Calculated properties

crystal, symmetry, case, theory, remark, specific surface energy [J/m^2]
tetragonal SrCu2O2(100) surface, "I41/amd, No. 141", -, DFT-r2SCAN, may be polar, 0.96
orthorhombic titanium monoboride (TiB), "Pnma, No. 62", (112) slab, DFT-r2SCAN, -, 3.31
tetragonal ordered Mg0.5Hg0.5SiP2(100) surface, "I-4, No. 82", -, r2SCAN+rVV10, -, 1.16
orthorhombic Mn5Fe(021) surface, "Cmmm, No. 65", -, DFT-r2SCAN, -, 2.02
trigonal Na7Cd2(10-11) surface, "P-3m1, No. 164", -, r2SCAN+rVV10, -, 0.34
A15 Mo3Si, Pm-3n, (210) surface, DFT-r2SCAN, -, 2.90
Th3AsN3, R-3, (11-23) surface, DFT-r2SCAN, -, 0.80
tetragonal tantalum arsenide (TaAs), "I41md, No. 109", (105) slab, DFT-r2SCAN, -, 2.08